Computed values

[DFT (r2SCAN)] monoclinic ZrO2, Zn_Zr center, spin-polarized, total moment 1 μB at charge state -1 and 0 μB at charge state -2 (remark: one charge is never the lowest (negative U); from an extrapolated curve; such values missed their lab check): relaxation energy (charge -1, from the geometry of charge -2) = 0.69 eV, Huang Rhys factor (charge -1, from the geometry of charge -2) = 18
[HISS] V_P + H near the Al2O3/InP(001) interface with In termination, InP side, 2.0 Å from interface 1, i.e. the upper (001) face of InP with cation termination meeting Al2O3 (remark: one site in one model; includes a wider rearrangement of the stack; not checked against measurements): binding energy (positive if bound) relative to a free H atom (charge +1 before and after) = 1.28 eV, binding energy (positive if bound) relative to a free H atom (charge 0 before and after) = 2.55 eV, binding energy (positive if bound) relative to a free H atom (Fermi level at the CBM of InP) = 2.39 eV
[TASK] an S vacancy with added 2 H near the interface of amorphous HfO2 on monolayer WS2, 1.5 Å into the monolayer WS2 from interface 1 (remark: one site in one model; one charge is only metastable; the same calculation in HSE06 missed its lab check): transition level above valence band of monolayer WS2 (-1/-2) = 2.29 eV
[B2GP-PLYP-D3(BJ)//ωB97X-D3(BJ)] gas-phase dissociation FeCpEt(CO)2 → FeCp(CO)2 + C2H5 (remark: not checked against measurements; spin-contaminated): bond dissociation energy at 0 K = 2.02 eV
[hybrid DFT (HSE06)] rutile GeO2, Zn hopping between interstitial positions, path: the lowest for long-range travel along one line, charge +2 (remark: not checked against measurements): lowest principal value of the saddle's elastic dipole less the ground state's orientation average (positive if it expands the crystal) = 0.3 eV, middle principal value of the saddle's elastic dipole less the ground state's orientation average (positive if it expands the crystal) = 0.3 eV, highest principal value of the saddle's elastic dipole less the ground state's orientation average (positive if it expands the crystal) = 0.7 eV
[RPBE//r2SCAN+rVV10] α-cristobalite SiO2(101) with 4.9 single silanols per nm², reaction O-InMe(dmp)* + H2O → O-In(OH)(dmp)* + CH4 (co-reactant's ligand exchange; following O-H* + InMe2(dmp) → O-InMe(dmp)* + CH4; the grafted In is bonded to one O of the surface; dmp = 3-dimethylaminopropyl), 1.63 nm² cell (remark: not checked against measurements): adsorption energy before reaction (negative if bound) = -0.34 eV, reaction energy (from the separated reactants to the separated products) = -0.90 eV, reaction energy (from the separated reactants to the separated products, at the best site found) = -1.14 eV, reaction energy (from the separated reactants to the adsorbed products, before desorption) = -0.81 eV, desorption energy of the gaseous product = -0.09 eV
[DFT (r2SCAN)] amorphous Ga-Zn oxide (Ga:Zn = 1:5), Ga atom (bonded to 4 O and 1 H; to 4 O without the defect; 1.72 Å from the defect) at interstitial H (charge -1; as H on metal; nearest metals Zn at 1.6 Å, Ga at 1.7 Å, Ga at 3.1 Å, Zn at 3.2 Å and Zn at 3.4 Å) (remark: such values missed their lab check; a learned potential made the glass; usually not the lowest form at this charge): quadrupole coupling C_Q of ⁷¹Ga = 8.5 MHz, field-gradient asymmetry η = 0.15
[DLPNO-CCSD(T)/CBS//B3LYP-D4 plus ωB97M-V/SMD solvation] the aqueous oxidation of the Si-Si bond of SiH2-SiH2 in the ring SiH2(SiH2)3 (a cluster model of amorphous silicon) by HO2⁻, 3 further explicit waters, etchant at 1 mol/L, an alternative to the lowest path found, multistep oxidation (remark: this method missed its lab check): Gibbs energy barrier at 25 °C (largest rise from the reactants or any minimum reached first) = 33.5 kJ/mol
[RPBE] one Cr adatom at the triangular-microfaceted B step of the Ag(111) surface (remark: the same calculation in r2SCAN+rVV10 missed its lab check on barriers): hopping barrier on the upper terrace = 0.028 eV, hopping barrier along the step's foot = 0.223 eV, barrier for descending the step by a hop, from its upper edge = 0.357 eV, Ehrlich-Schwoebel barrier by a hop (descent saddle less terrace saddle) = 0.316 eV, barrier for descending the step by exchange, from its upper edge = 0.104 eV, Ehrlich-Schwoebel barrier by exchange (descent saddle less terrace saddle) = 0.062 eV
[DFT (r2SCAN)] a-Ga-Zn-O (cation ratio Ga:Zn = 1:2), O atom (bonded to 1 Ga and 3 Zn; 3.18 Å from the defect) at an O vacancy holding one H (charge +1; as H on metal; the missing O was bonded to 1 Ga and 3 Zn; nearest metals Ga at 1.8 Å, Zn at 2.0 Å, Zn at 2.3 Å, Zn at 3.1 Å and Ga at 3.4 Å) (remark: such values missed their lab check; a learned potential made the glass; includes a lasting rearrangement of the glass): quadrupole coupling C_Q of ¹⁷O = -2.19 MHz, field-gradient asymmetry η = 0.73
[DFT (r2SCAN)] cubic Ir-Al compound IrAl [Pm-3m], vacancy-mediated Mo diffusion, substitutional on the Ir site, paired with V_Ir (remark: a structure wasn't relaxed in its final electronic state): Bader charge of Mo (in the lowest state) = -1.77 e, magnetic moment of Mo (in the lowest state) = 0 μB, relaxation volume (in the lowest state) = -3.3 Å³, shortest Mo-Al distance (in the lowest state) = 2.56 Å, shortest Mo-Ir distance (in the lowest state) = 3.05 Å
[r2SCAN molecular dynamics] F/Si(100)-(2×1) (two F per dimer, one on each atom), one impact of a neutral 25 eV Ne atom, along the normal, straight-in line passing 1.31 Å from Si (z = −2.5 Å) and 0.63 Å from Si (z = −3.9 Å), z from the top, slab at 0 K, depth convention positive below the host's highest atom (remark: one trajectory, not a mean): gain in potential energy (at 0.8 fs) = 0.01 eV, gain in potential energy (at 5 fs) = 0.07 eV, gain in potential energy (at 9.3 fs) = 0.27 eV, gain in potential energy (at 13.5 fs) = 0.42 eV, gain in potential energy (at 17.7 fs) = 0.34 eV, gain in potential energy (at 22 fs) = 0.53 eV
[LDA on rescaled PBEsol geometries] Pt [Fm-3m], open step along [11-2] on the (111) surface, unreconstructed, one layer high, from the vicinal (132) surface with terraces 5.5 Å wide (remark: such dipoles came out smaller than the few measured ones): step dipole moment per period (positive if it lowers the work function) = 0.189 D
[RPBE] Si→As substitution at the coincident-site-lattice interface of C54 TiSi2(001) and TiN(111) with N termination, 1.38 nm² per solute atom, 7:19 coincidence of surface unit cells, 4.2° in-plane rotation, strain in TiN of -3.1% and -3.6%, a-axis shortest and c-axis longest (remark: not checked against measurements; an idealized interface, with no sites tried inside the TiN): segregation energy from a substitutional site in bulk TiSi2 (negative if bound) (most stable site) = -0.24 eV
[r2SCAN+rVV10] a free-standing (111) film of 5 cation layers cut from non-polar orthorhombic (Pbcn) Hf0.5Zr0.5O2, indexed on a 4.9 × 5.7 × 5.2 Å cell, Hf and Zr in alternate planes, with 2 × (O replaced by NH) on each face per 48 Å² cell (remark: not checked against measurements; it may have no barrier to the lower form; sensitive to the arrangement of H; only metastable; the k-mesh can miss a band edge): electron affinity (from the bulk band edge, face with the higher vacuum level) = 1.95 eV, electron affinity (from the bulk band edge, face with the lower vacuum level) = 1.82 eV
[PBEsol on HSE06 geometries] 4H-SiC, Pt_Si center, 4H polytype, charge -2, spin 1, on the hexagonal site of Si, about C3v symmetry, nucleus: Si with 4 C at 1.80 to 1.90 Å, 3.1 Å from the atom with the most spin, mean of 3 alike (remark: the ground state is unsure; a mean over unlike nuclei or directions; the isotropic part lacks core polarization): isotropic ²⁹Si hyperfine coupling a = -10.5 MHz, axial ²⁹Si hyperfine coupling b (A∥ = a + 2b) = -0.59 MHz
[r2SCAN + spin-orbit coupling] orthorhombic yttrium cobalt silicide (YCoSi2) [Cmcm] (remark: not checked against measurements): ballistic conductance per area (across the (001) plane) = 0.746 ×10¹⁵ S/m², ballistic conductance per area (across the (100) plane) = 0.622 ×10¹⁵ S/m², ballistic conductance per area (across the (010) plane) = 0.315 ×10¹⁵ S/m², ballistic conductance per area (across the (110) plane) = 0.611 ×10¹⁵ S/m², ballistic conductance per area (across the (101) plane) = 0.694 ×10¹⁵ S/m², ballistic conductance per area (across the (011) plane) = 0.731 ×10¹⁵ S/m²
[CCSD(T)//ωB97X-D3(BJ)] gaseous GaCl2(NEtMe), name: dichloro(ethylmethylamido)gallium: vertical ionization energy = 8.83 eV
[PBE0-D3(BJ)/SMD//B3LYP-D4] HF2⁻-mediated Si–N bond breaking in the SiF3-NHSiF3 cluster model of silicon nitride in water, 3 additional explicit waters, etchant concentration 1 mol/L, associative mechanism, alternative to the lowest-energy path located (remark: this method missed its lab check; ωB97M-V's Si-N barriers are far below those from measured etch rates): Gibbs energy barrier at 25 °C (largest rise from the reactants or any minimum reached first) = 42.9 kJ/mol
[RPBE] GB diffusion of Nb in the Σ5 (210)[001] symmetric tilt GB of fcc Rh (remark: the same calculation in r2SCAN missed its lab check): energy of the substitutional Nb above the most stable state of Nb there = 0.00 eV, energy of the pair of substitutional Nb and a vacancy on Rh sites above the most stable state of Nb there = 0.89 eV, energy of the Nb interstitial or interstitialcy above the most stable state of Nb there = 0.95 eV
[TASK on r2SCAN geometries] Mg-doped BAs (F-43m, 5.7×10²⁰ cm⁻³, 1.56% of B sites substituted), periodic neutral impurities, r2SCAN lattice of the undoped host, spin-orbit coupling neglected (remark: not checked against measurements): spectral weight kept by the unfolded band (at the Fermi surface) = 69 %, share of the band on Mg (at the Fermi surface) = 1.9 %, share of the band on the replaced atom before doping (at the Fermi surface) = 0.7 %
[BEEF-vdW on rescaled rev-vdW-DF2 geometries] H diffusion into the Ru(10-11) surface, most weakly bound atom of a 15.1 atoms/nm² H adlayer (10 per cell), the rest remaining adsorbed, from its most stable subsurface site within 2.15 Å of the surface to its most stable site at a depth of 2.15–4.3 Å (remark: not checked against measurements; not the effective barrier, as the route passes a lower minimum that would trap the atom): energy of the saddle point relative to the starting site (without zero-point energy) = 0.49 eV
[collision theory for hard spheres 5 Å across] gas-phase formation of Mo(CH3)2Cl2 and Al(CH3)2Cl from Mo(CH3)Cl3 and Al(CH3)3 via ligand exchange (remark: not checked against measurements; no saddle was found, and the real rate may be far lower): log10 of an upper bound on the rate constant in cm³ molecule⁻¹ s⁻¹ (100 °C, high-pressure limit) = -9.5, log10 of an upper bound on the rate constant in cm³ molecule⁻¹ s⁻¹ (200 °C, high-pressure limit) = -9.5, log10 of an upper bound on the rate constant in cm³ molecule⁻¹ s⁻¹ (300 °C, high-pressure limit) = -9.4, log10 of an upper bound on the rate constant in cm³ molecule⁻¹ s⁻¹ (400 °C, high-pressure limit) = -9.4
[r2SCAN+rVV10] hydroxylated monoclinic HfO2(-111) surface bearing 2.3 terminal OH and 2.3 bridging OH per nm², reaction O-H* + GeI4 → O-GeI3* + HI (first ligand exchange), computational cell spanning 1.31 nm^2: length of the new Ge-O bond in the product = 1.71 Å
[ωB97M-V/SMD//B3LYP-D4] aqueous cleavage of the Si-O bond of Si(SiH3)3-OH (a cluster model of silicon) by OH⁻, microsolvated by 3 extra waters, 1 mol/L etchant, associative route (remark: this method missed its lab check): Gibbs energy barrier at 25 °C (largest rise from the reactants or any minimum reached first) = 52.3 kJ/mol, log10 of the Eyring rate per bond in s⁻¹ (25 °C, 1 mol/L of etchant) = 3.6, log10 of the second-order Eyring rate constant per bond in L mol⁻¹ s⁻¹ (25 °C, dilute limit) = 6.8
[DFT (r2SCAN)] Li_Ru substitutional defect in amorphous Ru50Zr50, site average (remark: this method missed its lab check; a learned potential made the glass; some hops end in hardly any well; sites were chosen for an easy hop of the host's atom): activation energy of the vacancy hop relative to Ru's own (barrier difference less binding) = -0.33 eV
[DD-PBE0] O-site Cl in amorphous Ga-Zn mixed oxide ([Ga]:[Zn] = 1:1), in place of an O atom that had two Ga neighbors at 1.85 and 1.89 Å and one Zn neighbor at 1.97 Å (remark: a learned potential made the glass; not checked against measurements; one site in one model; one of its charges may have a lower form; includes a lasting rearrangement of the glass): transition level below conduction band (+1/-1) = 0.22 eV
[DD-PBE0 + transition-state theory with r2SCAN prefactors] H at an interstitial site in amorphous In-Si-Zn oxide (In:Si:Zn = 3:1:2 at. ratio), average over samples (remark: a learned potential made the glass; the activation energy is too high, to judge by measurements on In-Ga-Zn oxides): activation energy of the defect's diffusivity (charge +1, 100 to 400 °C) = 1.18 eV
[LAK on r2SCAN geometries] amorphous In-Ga-Zn oxide (In:Ga:Zn = 1:1:2), In atom (bonded to 5 O; 3.78 Å from the defect) at an O vacancy holding two H (charge 0; as two H on metals; the missing O was bonded to 1 Ga and 2 Zn; nearest metals Ga at 1.9 Å, Zn at 1.9 Å, Zn at 2.1 Å, Zn at 3.1 Å and Ga at 3.3 Å) (remark: such values missed their lab check, which had only other elements; a learned potential made the glass): quadrupole coupling C_Q of ¹¹⁵In = 188 MHz
[B2GP-PLYP-D3(BJ)//ωB97X-D3(BJ)] gas-phase ion-pair formation e⁻ + Zr(NHMe)(NMe2)3 → Zr(NHMe)(NMe2)2⁺ + NMe2⁻ + e⁻ (remark: not checked against measurements): thermochemical threshold energy at 0 K = 8.53 eV
[DFT (r2SCAN)] cubic nickel silicide (Ni3Si) [Pm-3m], Cr_Si center, chemical-potential range limited by precipitation of the pure elements or by vacancies forming spontaneously, without other compounds as competing phases (remark: not checked against measurements): solution energy (Ni-rich, Cr from bulk Cr) = 0.41 eV, solution energy (Si-rich, Cr from bulk Cr) = 2.15 eV
[DFT (LDA)] bilayer of GaSe-type GaInS2 (S-In-Ga-S from the bottom) on GaSe in AbbA BaaB stacking, site order bottom to top, uppercase = anion, coherently strained layers (remark: not checked against measurements): interlayer spacing between the facing atomic planes = 3.024 Å, electrostatic potential step (vacuum above minus below) = 279.7 mV, interlayer shear mode of rigid layers = 14.0 cm-1, interlayer breathing mode of rigid layers = 27.7 cm-1